Calculated properties

formula	space group	case	method	remark	result
YMoO3	Pnma	-1.2% uniaxial strain along [001]	CHGNet 0.3.0 (machine-learned potential)	not the ground state	strain-induced change in total energy 0.578 meV atom⁻¹; uniaxial stress (tension positive) -1.178 GPa
AgSnSb	P3m1, trigonal	-	PBEsol	-	volumetric mass density 7.984 g/cm3; avg. NN distance r_NN 2.842 Å; unit-cell edge length a 3.859 Å; c lattice constant 5.618 Å; average of the 6 shortest interatomic distances from the Ag site 2.844 Å